DFT results

Crystal & Space group & Theory & Remark & Enthalpy of formation [eV atom⁻¹] \\
\hline
ordered Rb0.5K0.5CuH2 & F-43m, #216 & PET-OMat-S (machine-learned potential) & - & -0.10 \\
Cr1 Mg4 S1 Te4 & I-4, #82 & PET-OMat-S (machine-learned potential) & doubtful: it relaxed to a cell whose proportions differ from the given one's by over 8% & -0.74 \\
Hg1 Se7 Zn6 & R3m, #160 & optB88-vdW & doubtful: it includes the strain energy of another functional's geometry & -0.61 \\
ordered Sn0.3125Ge0.25Si0.4375 & Pm, #6 & DFT (r2SCAN) & - & 0.16 \\
Ag1 Al1 In4 Se8 & P-42m, #111 & PBEsol+D3(BJ) & doubtful: it includes the strain energy of another functional's geometry & -0.43 \\
Cd1 Mg2 Se4 Sn1 & C2, #5 & hybrid DFT (HSE06) & doubtful: it includes the strain energy of another functional's geometry & -0.90 \\
Nb4W2CoPt & R-3m & hybrid DFT (HSE06) & doubtful: it includes the strain energy of another functional's geometry & -0.16 \\
C4 Hf1 P1 Zr7 & R3m, #160 & hybrid DFT (HSE06) & - & -0.94 \\
Ge3 Pb3 Si2 & R3m, #160 & DFT-PBEsol & - & 0.25 \\
Cu1 Fe3 & Fm-3m, #225 & DFT-PBEsol & - & 0.17 \\
Cd3BeSeTe3 & P3m1 & PBEsol+D3(BJ) & doubtful: it includes the strain energy of another functional's geometry & -0.25 \\
Bi2 Cu1 Na1 O2 Se2 & P-4m2, #115 & WC & doubtful: it includes the strain energy of another functional's geometry & -0.76 \\
Ba2Sr2SnGeS8 & Pm & MS1 & doubtful: it includes the strain energy of another functional's geometry & -1.56 \\
La4 Mo1 Sb1 Se2 & P2/m, #10 & AM05 & doubtful: it includes the strain energy of another functional's geometry & -0.90 \\
Ge1 Pd1 Zr1 & P63mc, #186 & AM05 & - & -0.87 \\
Hf3SSe3Te2 & P3m1 & r²SCAN+D3(BJ) & - & -1.41 \\
Sn1 Te4 Zn2 & I-42m, #121 & DFT (r2SCAN) & - & -0.39 \\
Al7P5As2 & I-4m2 & DFT-PBEsol & - & -0.53 \\
Cr1 N3 Nb3 & Immm, #71 & DFT (LDA) & - & -1.15 \\
Al1 In1 N1 Sb1 & P21/m, #11 & DFT (LDA) & doubtful: it includes the strain energy of another functional's geometry & -0.41 \\
Co1 Mo1 Nb1 & P1, #1 & DFT-PBEsol & - & 0.08 \\
S4 Sn1 W1 & P-6m2, #187 & r²SCAN+D3(BJ) & - & -0.51 \\
Al1 Co4 Mo2 Ta1 & P-4m2, #115 & DFT-PBEsol & - & 0.02 \\
ZrMo2CrN4 & P3m1 & DFT (LDA) & doubtful: it includes the strain energy of another functional's geometry & -0.96 \\